Calculated properties

| compound | symmetry | system | functional | remark | result |
|---|---|---|---|---|---|
| La0.625Y0.375VO4 | I41/amd | random alloy | HSE | - | calculated band-gap energy (incl. SOC) 4.53 eV; calculated band-gap bowing 0.15 eV |
| ZnGe0.125Si0.875P2 | I-42d, #122 | random alloy | HSE | - | calculated band-gap energy (incl. SOC) 1.99 eV; calculated band-gap bowing 0.04 eV |
| Bi0.25Sb0.75O2 | C2/c, #15 | random alloy | HSE | - | calculated band-gap energy (incl. SOC) 2.46 eV |
| MgSi(P0.75As0.25)2 | I-42d, #122 | random alloy | HSE | - | calculated band-gap energy (incl. SOC) 1.88 eV; calculated band-gap bowing 0.31 eV |
| Sr1.125Ca1.875SiO | Pnma | random alloy | HSE | The cell didn't keep the structure that is given, since the atoms of one kind of site moved 0.30 Å together, so its values are those of a distorted form | calculated band-gap energy (incl. SOC) 0.58 eV |
| CuGa(Te0.25Se0.75)2 | I-42d, #122 | random alloy | HSE | - | calculated band-gap energy (incl. SOC) 1.18 eV; calculated band-gap bowing 0.89 eV |
| Cu2CdSn0.333Ge0.667Se4 | I-42m, #121 | random alloy | HSE | - | calculated band-gap energy (incl. SOC) 0.75 eV; calculated band-gap bowing 0.05 eV |
| Hf6CN2 | P-31m, #162 | - | r²SCAN | - | calculated band-gap energy (incl. SOC) 0.00 eV |